Computed values

cleavage of free HNSi⁺ into NH and Si with the charge retained on the Si fragment, parent molecule: iminosilylene by ωB97M-V//ωB97X-D3(BJ) (remark: not checked against measurements) => fragmentation energy at 0 K 4.46 eV
CaF₂(111) surface, ligand transfer F* + AlCl(CH3)2 → Cl* + AlF(CH3)2, which hands Cl to a top Ca atom (originally bonded to 7 F), surface unit cell of 1.52 nm² by r2SCAN+rVV10 => interatomic Cl-Ca distance in the activated complex (bond made by the reaction) 3.89 Å, interatomic Al-F distance in the activated complex (bond made by the reaction) 1.74 Å, r(Al-Cl) at the TS, bond broken 2.61 Å, F–Ca separation at the saddle point (shortest of 3 bonds broken in the reaction) 3.50 Å, length of the longest of 3 scissile F-Ca bonds in the transition-state geometry 6.98 Å, lower bound on the magnitude of the transition-state imaginary frequency 92 cm⁻¹